Crystal  Space group  Theory  Formation enthalpy [eV/atom]
RbEuHgSe3  Cmcm  r²SCAN+rVV10  -1.28
Sr2CaPt7Si2  R-3m  DFT (r2SCAN)  -1.00
SrPd3Ag9  C2/m  DFT (r2SCAN)  -0.16
Mn5Ge  Cmmm  DFT (r2SCAN)  -0.09